First-principles data

Task: estimate the GGA-PBEsol result for Pb_{Ge} in Ni2Ge (dinickel germanide) in P63/mmc (1 in 12).
Answer: mean density of states in a window of roughly ±0.4 eV centred on E_F 0.575 states/eV per atom